{"formula": "YOS", "sg": "No. 64", "case": "at 600 K", "xc": "DFT (r2SCAN)", "κph ∥ a [W/(m·K)]": 1.9, "lattice thermal conductivity along the b axis [W/(m·K)]": 4.3, "κ_lat (c axis) [W/(m·K)]": 4.0}
{"formula": "Zn2FeCr3O8", "sg": "R-3m", "case": "at 600 K", "xc": "r2SCAN+U", "κph ∥ a [W/(m·K)]": 15, "lattice thermal conductivity along the b axis [W/(m·K)]": 15, "κ_lat (c axis) [W/(m·K)]": 14}
{"formula": "GaAl3N4", "sg": "No. 8", "case": "at 300 K", "xc": "DFT (r2SCAN)", "lattice thermal conductivity (kL) [W/(m·K)]": 150, "lattice thermal conductivity without isotope scattering [W/(m·K)]": 150, "lattice thermal conductivity at a grain size of 100 nm [W/(m·K)]": 41, "phononic thermal diffusivity [mm²/s]": 60, "volumetric specific heat at constant volume [MJ/(m³ K)]": 2.43, "anharmonic phonon line width in % of frequency (heat-capacity-weighted average)": 0.26}
{"formula": "Ba3Mo2O9", "sg": "No. 167", "case": "at 300 K", "xc": "DFT (r2SCAN)", "lattice thermal conductivity (kL) [W/(m·K)]": 1.2, "lattice thermal conductivity without isotope scattering [W/(m·K)]": 1.2, "lattice thermal conductivity at a grain size of 100 nm [W/(m·K)]": 1.1, "phononic thermal diffusivity [mm²/s]": 0.54, "volumetric specific heat at constant volume [MJ/(m³ K)]": 2.23, "anharmonic phonon line width in % of frequency (heat-capacity-weighted average)": 6.6}